First-principles data

We ran DFT (r2SCAN) on NaAgBe₂F₆ [C2/c] and found that its electron density-of-states effective mass is 0.68 m0, its 300 K effective density of conduction-band states N$_{C}$ is 1.4e+19 per cm³, its energy of the next conduction band above the lowest one is 1.94 eV, its hole mass is 43 m0, its hole DOS effective mass is 30 m0 and its N$_{v}$ at 300 K is 4.1e+21 per cm³. We ran DFT (r2SCAN) on Ga$_{2}$MgZn [P4/mmm, no. 123] and found that its average atomic basin volume of magnesium from Bader analysis is 6.0 Å^3, its average atomic basin volume of zinc from Bader analysis is 18.6 Å^3 and its average atomic basin volume of gallium from Bader analysis is 21.5 Å^3.